| Crystal | Symmetry | Case | Theory | Remark | Result |
|---|---|---|---|---|---|
| Nb3Ti | P4/mmm | scandium-on-niobium substitution (Sc_Nb) (next to 4 Nb and 4 Ti), Sc doping level: 8.33% | r2SCAN | - | lattice parameter along the a axis 4.690 Å; cell parameter along the c axis 3.279 Å; avg. dopant–NN distance (8 neighbors) 2.966 Å; atomic volume change ΔΩ/Ω0 1.763 % |
| AlCSc2Zr | P4/mmm | - | r2SCAN | - | lattice parameter along the a axis 4.480 Å; cell parameter along the c axis 4.550 Å; ρ 4.003 g/cm^3; ⟨dNN⟩ 2.432 Å; mean C–neighbor distance (6 nearest neighbors) 2.252 Å |
| BiGeScTe4 | - | chlorine-on-tellurium substitution (Cl_Te) (next to 3 Bi) in a sheet, 1 of 16 replaced | r2SCAN | - | lattice parameter along the a axis 4.252 Å; vertical distance between the top and bottom atoms 10.78 Å; avg. dopant–NN distance (3 neighbors) 3.027 Å; areal strain based on area per atom -0.781 % |
| N2NbZr | P63mc | - | r2SCAN | - | lattice parameter along the a axis 3.164 Å; cell parameter along the c axis 10.67 Å |
| AlB2-type B2Sc | P6/mmm | calcium-on-scandium substitution (Ca_Sc), 1 of 8 replaced | r2SCAN | - | lattice parameter along the a axis 3.159 Å; cell parameter along the c axis 3.576 Å; avg. dopant–NN distance (12 neighbors) 2.601 Å; atomic volume change ΔΩ/Ω0 2.488 % |
| Ga2AlNP2 | P3m1 | Zn substituting for Al (next to 4 P), 1 in 6 | r2SCAN | - | lattice parameter along the a axis 3.622 Å; cell parameter along the c axis 18.05 Å; avg. dopant–NN distance (4 neighbors) 2.294 Å; atomic volume change ΔΩ/Ω0 -0.631 % |
| Al6As5Sb | P3m1 | mercury-on-aluminum substitution (Hg_Al) (site 6 of 6), 1 of 24 replaced | r2SCAN | - | lattice parameter along the a axis 4.072 Å; cell parameter along the c axis 20.12 Å; avg. dopant–NN distance (4 neighbors) 2.614 Å; atomic volume change ΔΩ/Ω0 0.671 % |
| SbSe3Si | R-3 | - | r2SCAN+D3(BJ) | - | lattice parameter along the a axis 6.691 Å; cell parameter along the c axis 20.36 Å; ρ 4.882 g/cm^3; ⟨dNN⟩ 2.409 Å; mean Si–neighbor distance (4 nearest neighbors) 2.286 Å |
| LiGe2As3 | Imm2 | - | r2SCAN | - | lattice parameter along the a axis 3.946 Å; b-axis length 11.99 Å; cell parameter along the c axis 5.836 Å; ρ 4.534 g/cm^3; ⟨dNN⟩ 2.415 Å; mean Ge–neighbor distance (4 nearest neighbors) 2.451 Å |
| Ga3Rh4Sc | R-3m | - | r2SCAN | - | lattice parameter along the a axis 4.321 Å; cell parameter along the c axis 21.00 Å; ρ 9.767 g/cm^3; ⟨dNN⟩ 2.580 Å; minimum atomic pair distance r_min 2.523 Å |
| monoclinic MoO4Zn | - | vanadium-on-zinc substitution, 1 of 4 replaced | r2SCAN | - | lattice parameter along the a axis 4.655 Å; b-axis length 5.706 Å; cell parameter along the c axis 4.895 Å; avg. dopant–NN distance (6 neighbors) 2.032 Å; atomic volume change ΔΩ/Ω0 -0.557 % |
| TiZn6 | R-3m | - | r2SCAN | - | lattice parameter along the a axis 4.197 Å; cell parameter along the c axis 20.83 Å; ρ 6.899 g/cm^3; ⟨dNN⟩ 2.533 Å; minimum atomic pair distance r_min 2.454 Å |
| ordered Ga0.5Al0.5As0.125Sb0.875 | Cm | cadmium-on-gallium substitution (Cd_Ga) (site 2 of 4), Cd doping level: 8.33% | r2SCAN | - | lattice parameter along the a axis 14.30 Å; b-axis length 4.329 Å; cell parameter along the c axis 14.96 Å; avg. dopant–NN distance (4 neighbors) 2.748 Å; atomic volume change ΔΩ/Ω0 0.634 % |
| Al2Cu4ScTi | Fddd | zirconium-on-scandium substitution (Zr_Sc), 1 of 4 replaced | r2SCAN | - | lattice parameter along the a axis 8.582 Å; b-axis length 8.583 Å; cell parameter along the c axis 12.17 Å; avg. dopant–NN distance (14 neighbors) 2.845 Å; atomic volume change ΔΩ/Ω0 0.341 % |
| AlB6Nb7 | C2 | middle dopant pair | r2SCAN | - | lattice parameter along the a axis 12.01 Å; b-axis length 8.910 Å; cell parameter along the c axis 7.479 Å; shortest Al···Al pair distance d_min 3.120 Å |
| Ba2Cu5LaS6 | C2/m | antimony-on-sulfur substitution (Sb_S) (3-fold site), 1 of 12 replaced | r2SCAN | - | lattice parameter along the a axis 13.82 Å; b-axis length 4.122 Å; cell parameter along the c axis 10.42 Å; avg. dopant–NN distance (3 neighbors) 2.567 Å; atomic volume change ΔΩ/Ω0 1.579 % |
| Ca3Cu2 | P4/mbm | sodium-on-calcium substitution (Na_Ca) (6-fold site), 1 of 18 replaced | r2SCAN | - | lattice parameter along the a axis 7.691 Å; cell parameter along the c axis 4.404 Å; avg. dopant–NN distance (6 neighbors) 3.232 Å; atomic volume change ΔΩ/Ω0 -0.450 % |
| Y2Cu3Si | Pmm2 | Al substituting for Si, 1 in 4 | r2SCAN | - | lattice parameter along the a axis 3.650 Å; b-axis length 4.158 Å; cell parameter along the c axis 7.321 Å; avg. dopant–NN distance (3 neighbors) 2.432 Å; atomic volume change ΔΩ/Ω0 0.764 % |
| Au2Cu16Pt3Zn3 | C2 | two solute atoms far from each other | r2SCAN | - | lattice parameter along the a axis 10.06 Å; b-axis length 8.977 Å; cell parameter along the c axis 6.853 Å; shortest Au···Au pair distance d_min 4.224 Å |
| Pd2Ta | Immm | silver-on-palladium substitution (Ag_Pd), 1 of 18 replaced | r2SCAN | - | lattice parameter along the a axis 2.868 Å; b-axis length 3.866 Å; cell parameter along the c axis 8.440 Å; avg. dopant–NN distance (12 neighbors) 2.822 Å; atomic volume change ΔΩ/Ω0 0.419 % |
| sodalite-type Al6Cd4O12Te | - | - | r2SCAN | - | lattice parameter along the a axis 8.976 Å |
| CaN2Ta | R-3m | - | r2SCAN | - | lattice parameter along the a axis 3.169 Å; cell parameter along the c axis 16.68 Å; ρ 8.552 g/cm^3; ⟨dNN⟩ 2.240 Å; mean Ca–neighbor distance (6 nearest neighbors) 2.430 Å |
| CuP4 | P21/c | - | r2SCAN | - | lattice parameter along the a axis 4.901 Å; b-axis length 4.916 Å; cell parameter along the c axis 7.051 Å; ρ 3.702 g/cm^3; ⟨dNN⟩ 2.233 Å; conventional unit-cell parameter β 98.14 degrees |
| CSi | C2 | germanium-on-silicon substitution (Ge_Si) (site 2 of 3), 1 of 15 replaced | r2SCAN | doubtful: the cells may differ in a second way, such as a distortion that only some of them made, so their differences needn't come from the stated change | lattice parameter along the a axis 4.284 Å; b-axis length 14.05 Å; cell parameter along the c axis 2.938 Å; avg. dopant–NN distance (2 neighbors) 1.956 Å; atomic volume change ΔΩ/Ω0 0.919 % |